Computed values

r2SCAN+rVV10 predicts that the reaction Nb-O + CH3OH → Nb-OCH3 + H-O of one molecule with one Nb-O bond in Nb₂O₅ glass (before the molecule approaches to attack Nb with 6 O neighbours, at one 2.05 Å bond chosen for a low-lying transition state, the departing O joined to 2 Nb at 135° to the bond) (remark: a learned potential made the glass) has a Bader charge of the attacked Nb of 2.85 e and a Bader charge of the leaving O of -1.08 e.